HSE (33% exact exchange) defect energies in mass action gives a crystal of GaSb with zinc doping of 10^20.2 per cm³, thermally annealed at 350 °C following 700 °C growth at anion share 0.6 under hydrogen at 10^−3 bar (remark: in holes, at the solubility limit) a log₁₀(doping limit/cm⁻³) of 20.54.